strontium iron tungsten oxide (Sr2FeWO6) (space group #14), gap: HSE06, wavelength: 589, thickness: 500 by r2SCAN+U → calculated Kane energy EP of the lowest direct interband transition 0.00 eV